Computed values

When ScZrAs (P4/nmm) is calculated with r2SCAN, the ε1 at 633 nm is 2.1 and the ε2 at 633 nm is 12.
We ran r2SCAN on orthorhombic Sc2Rh2In (Immm) and found that its ε1 at 633 nm is 9.3 and its ε2 at 633 nm is 16.
When monoclinic Zr4Ni2Ga5 (P2/m) is calculated with r2SCAN, the ε1 at 633 nm is 5.4 and the ε2 at 633 nm is 23.
We ran r2SCAN on orthorhombic Sr7Sn3O2 (Cmmm) and found that its ε1 at 633 nm is 5.4 and its ε2 at 633 nm is 9.6.